Zn5S2SeTe2 in I-4m2, (100) surface, 6.1 Å film by DFT-PBEsol => electron affinity χ 3.8 eV
rutile-type calcium chloride, (101) surface plane, 3.5-Å-thick slab by DFT-HSE06 => electron affinity χ 1.9 eV